Compound, Theory, Remark, Result
La2Pd2O5(100) deposited on WSe2(0001), r²SCAN+rVV10, -, work of interfacial separation 0.40 J/m^2; shortest interatomic distance across the interface 2.98 Å; potential step due to the interface dipole -0.12 eV
ZrTe2(0001) deposited on InSe(0001) (P63/mmc), r²SCAN+rVV10, this method failed a lab check: work of separation, work of interfacial separation 0.29 J/m^2
RuAl(110) deposited on Hf3Al3C5(0001), r²SCAN+rVV10, -, work of interfacial separation 3.67 J/m^2; shortest interatomic distance across the interface 2.49 Å; work function of the film minus that of the substrate 1.59 eV
Sr2SnS4(010) deposited on Ge(110), r²SCAN+rVV10, -, work of interfacial separation 0.92 J/m^2; shortest interatomic distance across the interface 2.28 Å; potential step due to the interface dipole -1.11 eV
ThGe(100) deposited on Ta2Se(001), r²SCAN+rVV10, -, work of interfacial separation 0.72 J/m^2; shortest interatomic distance across the interface 3.04 Å; work function of the film minus that of the substrate 0.12 eV
SnO2(100) deposited on BeO(11-20), r²SCAN+rVV10, -, work of interfacial separation 0.85 J/m^2; shortest interatomic distance across the interface 1.69 Å; potential step due to the interface dipole 0.36 eV
P63/mmc Ti3Al(0001) on P-3m1 SiTe2(0001), r²SCAN+rVV10, -, work of interfacial separation 2.68 J/m^2; shortest interatomic distance across the interface 2.56 Å; work function of the film minus that of the substrate -0.72 eV
Sb2Te(0001) deposited on In2Ge2O7(010), r²SCAN+rVV10, this method failed a lab check: work of separation, work of interfacial separation 0.62 J/m^2
BaTe(100) deposited on RbErO2(0001), r²SCAN+rVV10, -, work of interfacial separation 0.16 J/m^2; shortest interatomic distance across the interface 3.83 Å; potential step due to the interface dipole 1.10 eV
Fm-3m TaC(100) on P21/c As2S3(010), r²SCAN+rVV10, this method failed a lab check: work of separation, work of interfacial separation 0.81 J/m^2
Pnma HfSi(110) on Fm-3m MnSe(100), r²SCAN+rVV10, this method failed a lab check: work of separation, work of interfacial separation 1.07 J/m^2
Zn(0001) deposited on AgAlTe2(101), r²SCAN+rVV10, this method failed a lab check: work of separation, work of interfacial separation 0.61 J/m^2
Pd20Te7(11-20) deposited on ZrS(001), r²SCAN+rVV10, -, work of interfacial separation 1.12 J/m^2; shortest interatomic distance across the interface 2.36 Å; work function of the film minus that of the substrate 1.41 eV
SrS(100) deposited on Ba3MgNb2O9(01-11), r²SCAN+rVV10, -, work of interfacial separation 1.82 J/m^2; shortest interatomic distance across the interface 2.49 Å; potential step due to the interface dipole -0.03 eV
Pt5Se4(001) deposited on Sb2Se3(100), r²SCAN+rVV10, this method failed a lab check: work of separation, work of interfacial separation 0.52 J/m^2
Pm-3m ScAl3(110) on I-42d ZnSiAs2(101), r²SCAN+rVV10, this method failed a lab check: work of separation, work of interfacial separation 1.54 J/m^2
P63/mcm Zr5Al3C(10-10) on P-4m2 HgCdTe2(100) [zincblende (110)], r²SCAN+rVV10, this method failed a lab check: work of separation, work of interfacial separation 1.70 J/m^2
PbF2(111) with a NiAl(110) overlayer, r²SCAN+rVV10, this method failed its lab check, work of separation (WoS) 0.78 J/m^2; W_ad (capped at 2γ_metal) 0.78 J/m^2; contact angle (CA) 128 deg
tungsten carbide-structured TaN(10−10) with a Ta(110) overlayer, r²SCAN+rVV10, this method failed its lab check, work of separation (WoS) 4.08 J/m^2; W_ad (capped at 2γ_metal) 4.08 J/m^2; contact angle (CA) 65 deg
NiAs(10-10) deposited on CoSi(110), r²SCAN+rVV10, -, work of interfacial separation 2.09 J/m^2; shortest interatomic distance across the interface 2.23 Å; work function of the film minus that of the substrate 0.01 eV
CdP2(100) deposited on trigonal La2O3(01-11), r²SCAN+rVV10, -, work of interfacial separation 0.63 J/m^2; shortest interatomic distance across the interface 2.26 Å; potential step due to the interface dipole 1.29 eV
P213 RuSi(110) on Pm-3m LaAlO3(110), r²SCAN+rVV10, -, work of interfacial separation 1.67 J/m^2; shortest interatomic distance across the interface 1.68 Å; potential step due to the interface dipole 1.55 eV
I-42m V3S(100) on F-43m AlSb(110), r²SCAN+rVV10, this method failed a lab check: work of separation, work of interfacial separation 1.82 J/m^2
ZnO(11−20) with a Ru(0001) overlayer, r²SCAN+rVV10, this method failed a lab check: a work of adhesion's change between two substrates, work of separation (WoS) 1.85 J/m^2; W_ad (capped at 2γ_metal) 1.85 J/m^2; contact angle (CA) 116 deg